{"formula": "zirconium titanium arsenide Zr₃TiAs₄", "sg": "P3m1", "case": "neutral As vacancy (V_{As}) (site 1 of 4), 32 atoms per supercell, pure elements as reference", "xc": "PET-OMAD-S (machine-learned potential)", "defect formation energy [eV]": 3.5}
{"formula": "Ti2NiAl", "sg": "I4/mmm", "case": "(100) surface, 8.2 Å film", "xc": "PBEsol", "density of states N(E) averaged over approximately E_F ± 0.2 eV [states/eV per atom]": 0.984}
{"formula": "Hf6RuIn2", "sg": "P-62m", "case": "neutral Ru-on-Hf antisite (13-fold site), 27-atom cell, from the pure elements", "xc": "TM", "remark": "doubtful: it includes the strain energy of another functional's geometry", "defect formation energy [eV]": 0.6}
{"formula": "NbIr8", "sg": "I4/mmm", "xc": "r2SCAN", "lattice parameter a [Å]": 8.214, "c [Å]": 3.873}
{"formula": "LaBiO₂Se", "sg": "P2₁/m", "xc": "r2SCAN", "average electron effective mass [m_e]": 0.83}
{"formula": "YPdNiIn intermetallic", "case": "(110) film, thickness of about 9 Å, with substitution of the outermost In by Tl", "xc": "HSE06", "computed band gap E_g [eV]": 0.0}
{"formula": "CaSe2O5", "sg": "C2/c", "case": "(001) surface, 5.4 Å film", "xc": "HISS", "computed band gap E_g [eV]": 5.9}
{"formula": "AuBS2", "sg": "P21", "xc": "TASK", "computed band gap E_g [eV]": 1.2}
{"formula": "MnNi₃ intermetallic", "sg": "P6₃/mmc", "xc": "AM05", "density of states N(E) averaged over approximately E_F ± 0.4 eV [states/eV per atom]": 1.372, "spin polarisation near the Fermi level [%]": 2.77, "max. atomic spin moment m_s [μ_B]": 3.139, "measured": "MnNi3 (Pm-3m): ordered moment 3.18 μB (powder, for Mn, ordered, W = 0.905, neutron diffraction)"}
{"formula": "(010) Rb₂WF₄Cl₂ surface", "sg": "C2/m", "case": "6.2 Å thick", "xc": "HSE06", "remark": "doubtful: this k-mesh is coarse for a metal", "CBM depth below vacuum [eV]": 2.0}
{"formula": "tantalum rhodium phosphide TaRhP", "sg": "Pnma", "case": "(001) surface, 7.1 Å thick", "xc": "PET-MAD-S 1.6 (machine-learned potential)", "γ_surf [J/m^2]": 2.3}
{"formula": "La2Sb", "sg": "Pnma", "case": "(010) surface, 10.1 Å film", "xc": "PBEsol", "density of states N(E) averaged over approximately E_F ± 0.2 eV [states/eV per atom]": 1.260}
{"formula": "SrCa₂Zn₂Ga₂ intermetallic", "sg": "R-3m", "case": "(11-20) surface, 11.2 Å thick", "xc": "HSE12", "density of states N(E) averaged over approximately E_F ± 0.2 eV [states/eV per atom]": 0.339}
{"formula": "hafnium titanium carbide Hf₄Ti₄C₅", "sg": "R3m", "xc": "HSE06", "remark": "doubtful: the average over energy may be far from the value at the Fermi level itself, and can even change the other way", "density of states N(E) averaged over approximately E_F ± 0.4 eV [states/eV per atom]": 0.326}
{"formula": "Sr₅N₂S₂", "sg": "C2/m", "xc": "r2SCAN+D3(BJ)+SOC", "computed direct band gap [eV]": 1.211}
{"formula": "barium lanthanum telluride BaLaTe₂", "sg": "P4/mmm", "case": "neutral Ba antisite on the La site (Ba_{La}), 32 atoms per supercell, pure elements as reference", "xc": "PET-OMat-S (machine-learned potential)", "defect formation energy [eV]": -0.7}